Simulation summary

Compound & Symmetry & Case & Functional & Result \\
\hline
ScZrN & P$\bar{6}$m2 & - & PBEsol & density of electronic states g(E) within roughly 0.2 eV on either side of the Fermi level 0.364 states/eV per atom \\
V2MoCr & Fm-3m & -0.75% uniaxial strain along [110] & HSE06 & density of electronic states g(E) within roughly 0.2 eV on either side of the Fermi level 0.653 states/eV per atom; average Fermi velocity 6.248 10⁵ m/s \\
Zr$_2$InAl & Cmmm & - & MS-PBEl & density of electronic states g(E) within roughly 0.2 eV on either side of the Fermi level 0.667 states/eV per atom; average Fermi velocity 4.371 10⁵ m/s \\
Y$_2$AgSn & Amm2 & - & MS-PBEl & density of electronic states g(E) within roughly 0.2 eV on either side of the Fermi level 0.709 states/eV per atom; average Fermi velocity 2.987 10⁵ m/s \\